Formula & System & Functional & Remark & Result \\
\hline
first saddle point along the reaction coordinate for Ga–As cleavage by OH⁻ in water (GaAs modeled as a Ga(OH)2(H2O)-AsH2 cluster) & 3 further explicit waters, etchant at 1 mol/L, hydrolysis; at this point: Ga-O forms and Ga-As breaks & B3LYP-D4/C-PCM & - & length of the Ga–As bond to the leaving group 3.377 Å; magnitude of the imaginary frequency ν‡ 74 cm-1; interatomic distance r(Ga-O) for the developing bond 1.986 Å; angle between the forming bond and the leaving-group bond 74 deg \\
the first transition state in the aqueous oxidation of the Ga-As bond of Ga(OH)2(H2O)-AsH2 (a cluster model of GaAs) by H2O2 & no further explicit waters, etchant at 1 mol/L, multistep oxidation; at this point: Ga-O forms, Ga-O breaks and H transfer & B3LYP-D4/C-PCM & - & length of the Ga–As bond to the leaving group 2.418 Å; magnitude of the imaginary frequency ν‡ 609 cm-1; interatomic distance r(Ga-O) for the developing bond 2.308 Å; angle between the forming bond and the leaving-group bond 98 deg \\
second saddle point along the reaction path for Ga–As bond rupture by H3PO4 in water-solvated Ga(OH)2(H2O)-AsH2 (cluster model for GaAs) & no further explicit waters, etchant at 1 mol/L, a path on which the metal first binds the new group; at this point: 3 H transfers & B3LYP-D4/C-PCM & - & length of the Ga–As bond to the leaving group 2.428 Å; magnitude of the imaginary frequency ν‡ 1070 cm-1 \\
intermediate in the aqueous cleavage of the Ga-As bond of Ga(OH)2(H2O)-AsH2 (a cluster model of GaAs) by acid hydrolysis with H3O⁺ & 1 further explicit water, etchant at 1 mol/L, hydrolysis; at this point: with the bond whole and no new group other than water on the metal & B3LYP-D4/C-PCM & - & length of the Ga–As bond to the leaving group 2.468 Å \\
first transition state of Ga-As bond breaking in the aqueous etching of GaAs by H3PO4 (modeled with the Ga(OH)2(H2O)-AsH2 cluster) & 3 further explicit waters, etchant at 1 mol/L, a path on which the metal first binds the new group; at this point: Ga-O forms & B3LYP-D4/C-PCM & - & length of the Ga–As bond to the leaving group 2.411 Å; magnitude of the imaginary frequency ν‡ 60 cm-1; interatomic distance r(Ga-O) for the developing bond 2.820 Å; angle between the forming bond and the leaving-group bond 85 deg \\
the fourth transition state in the aqueous oxidation of the Ga-As bond of GaCl2(H2O)-AsH2 (a cluster model of GaAs) by Br2 & 3 further explicit waters, etchant at 1 mol/L, multistep oxidation; at this point: Ga-Br forms and As-Br breaks & B3LYP-D4/C-PCM & - & length of the Ga–As bond to the leaving group 2.498 Å; magnitude of the imaginary frequency ν‡ 58 cm-1; interatomic distance r(Ga-Br) for the developing bond 2.805 Å; angle between the forming bond and the leaving-group bond 66 deg \\
intermediate IM2 in the attack of H3PO4 on GaCl2(H2O)-AsH2 (a molecular model of GaAs) leading to Ga–As cleavage in water & 3 further explicit waters, etchant at 1 mol/L, a path on which the metal first binds the new group; at this point: with the bond whole and a new group other than water on the metal & B3LYP-D4/C-PCM & - & length of the Ga–As bond to the leaving group 2.456 Å \\
first transition state in the aqueous cleavage of the Ga-As bond of Ga(OH)2(H2O)-AsH2 (a cluster model of GaAs) by acid hydrolysis with H3O⁺ & 4 further explicit waters, etchant at 1 mol/L, hydrolysis; at this point: 3 H transfers & B3LYP-D4/C-PCM & - & length of the Ga–As bond to the leaving group 2.427 Å; magnitude of the imaginary frequency ν‡ 1074 cm-1 \\
the first intermediate in the aqueous cleavage of the Ga-As bond of GaCl2(H2O)-AsH2 (a cluster model of GaAs) by HF & 3 further explicit waters, etchant at 1 mol/L, a path on which the metal first binds the new group; at this point: with the bond whole and a new group other than water on the metal & B3LYP-D4/C-PCM & - & length of the Ga–As bond to the leaving group 2.428 Å; length of the new Ga-F bond 1.887 Å; angle between the newly formed bond and the leaving-group bond 111 deg \\
the second transition state in the aqueous cleavage of the Ga-As bond of Ga(OH)2(H2O)-AsH2 (a cluster model of GaAs) by HCl & 3 further explicit waters, etchant at 1 mol/L, its parts already together, direct path with no adduct; at this point: Ga-Cl forms and Ga-As breaks & B3LYP-D4/C-PCM & - & length of the Ga–As bond to the leaving group 2.530 Å; magnitude of the imaginary frequency ν‡ 86 cm-1; interatomic distance r(Ga-Cl) for the developing bond 2.917 Å; angle between the forming bond and the leaving-group bond 176 deg \\
the second transition state in the aqueous cleavage of the Ga-As bond of Ga(OH)2(H2O)-AsH2 (a cluster model of GaAs) by acid hydrolysis with H3O⁺ & 1 further explicit water, etchant at 1 mol/L, hydrolysis; at this point: Ga-As breaks & B3LYP-D4/C-PCM & the vibrations don't confirm a saddle & length of the Ga–As bond to the leaving group 3.572 Å; magnitude of the imaginary frequency ν‡ 12 cm-1 \\
first transition state of Ga-As bond breaking in the aqueous etching of GaAs by H3PO4 (modeled with the GaCl2(H2O)-AsH2 cluster) & 3 further explicit waters, etchant at 1 mol/L, a path on which the metal first binds the new group; at this point: Ga-O forms & B3LYP-D4/C-PCM & - & length of the Ga–As bond to the leaving group 2.429 Å; magnitude of the imaginary frequency ν‡ 87 cm-1; interatomic distance r(Ga-O) for the developing bond 2.394 Å; angle between the forming bond and the leaving-group bond 94 deg \\
first reaction intermediate formed when H2SO4 breaks the Ga-As bond of Ga(OH)2(H2O)-AsH2 (a model cluster for GaAs) in water & 3 further explicit waters, etchant at 1 mol/L, its parts already together, a path on which the metal first binds the new group; at this point: with the bond whole and no new group other than water on the metal & B3LYP-D4/C-PCM & - & length of the Ga–As bond to the leaving group 2.593 Å \\
second transition state for cleavage of the Ga–As bond in the GaAs cluster model Ga(OH)2(H2O)-AsH2 by OH⁻ in water & 3 further explicit waters, etchant at 1 mol/L, hydrolysis; at this point: H transfer & B3LYP-D4/C-PCM & - & length of the Ga–As bond to the leaving group 4.097 Å; magnitude of the imaginary frequency ν‡ 1152 cm-1 \\
first transition state of Ga-As bond breaking in the aqueous etching of GaAs by HCl (modeled with the GaCl2(H2O)-AsH2 cluster) & 3 further explicit waters, etchant at 1 mol/L, its parts already together, a path on which the metal first binds the new group; at this point: Ga-Cl forms & B3LYP-D4/C-PCM & - & length of the Ga–As bond to the leaving group 2.438 Å; magnitude of the imaginary frequency ν‡ 50 cm-1; interatomic distance r(Ga-Cl) for the developing bond 2.650 Å; angle between the forming bond and the leaving-group bond 90 deg \\
TS1 for aqueous NH3-assisted Ga–As hydrolysis of the GaAs model cluster Ga(OH)2(H2O)-AsH2 & 3 further explicit waters, etchant at 1 mol/L, hydrolysis; at this point: H transfer & B3LYP-D4/C-PCM & - & length of the Ga–As bond to the leaving group 2.450 Å; magnitude of the imaginary frequency ν‡ 310 cm-1 \\
intermediate in the aqueous cleavage of the Ga-As bond of Ga(OH)2(H2O)-AsH2 (a cluster model of GaAs) by water & 1 further explicit water, in pure water, hydrolysis; at this point: with the bond whole and no new group other than water on the metal & B3LYP-D4/C-PCM & - & length of the Ga–As bond to the leaving group 2.510 Å \\
fifth transition state in the aqueous oxidation of the Ga-As bond of GaCl2(H2O)-AsH2 (a cluster model of GaAs) by Br2 & 3 further explicit waters, etchant at 1 mol/L, multistep oxidation; at this point: H transfer & B3LYP-D4/C-PCM & - & length of the Ga–As bond to the leaving group 2.553 Å; magnitude of the imaginary frequency ν‡ 401 cm-1 \\
first reaction intermediate formed when H3PO4 breaks the Ga-As bond of GaCl2(H2O)-AsH2 (a model cluster for GaAs) in water & 3 further explicit waters, etchant at 1 mol/L, a path on which the metal first binds the new group; at this point: with the bond whole and a new group other than water on the metal & B3LYP-D4/C-PCM & - & length of the Ga–As bond to the leaving group 2.423 Å \\